Calculated properties

Formula; Case; Theory; Remark; Activation energy in the easiest direction minus the bulk's [eV]; Activation energy in the easiest direction minus the bulk's, plus the segregation energy [eV]
S diffusion along the coincidence interface of Cu(111) with Al-terminated α-Al2O3(0001); matched at 13:4 surface cells, rotated by 13.9°, Al2O3 strained by -4.2% and -4.2%; r2SCAN meta-GGA; "this method missed its lab check; an idealized interface; metastable, as the host can rebuild around the defect; the cell's two interfaces act on each other across the thin layer"; -0.02; -1.35